Formula	Space group	System	Theory	Result
WRh	-	(110) film, about 8 Å thick ({100} on the underlying cubic axes), with Ir for the outermost Rh	vdW-DF-cx	electronic density of states near the Fermi level (within about 0.2 eV) 1.022 states/eV per atom
L10 PtV	-	(101) surface plane, 19.8 Å film	LDA	electronic density of states near the Fermi level (within about 0.2 eV) 0.889 states/eV per atom
Ti2CrCo	P4/mmm	(110) surface, 4.2 Å film	LDA	electronic density of states near the Fermi level (within about 0.2 eV) 1.246 states/eV per atom
Al6Cu2RuW	#38	-	PBEsol	electronic density of states near the Fermi level (within about 0.2 eV) 0.448 states/eV per atom; Hill-averaged shear modulus G_H 54.41 GPa; E_VRH 145.2 GPa; ν (Hill average) 0.335; longitudinal sound velocity v_l (polycrystalline) 5.663 km s⁻¹; S-wave velocity of the polycrystalline material 2.823 km s⁻¹